Simulation summary

Crystal	Space group	Theory	Real part of the dielectric function at 633 nm	Im(ε) at 633 nm
Al₆PdNi₅	Cmmm	r2SCAN	0.48	5.8
GaMnCrMo	F-43m	r2SCAN	11	25
Au₄Cu	I4/mmm	r2SCAN	-9.4	5.0
CuPt₄La	P-6m2	r2SCAN	-3.2	23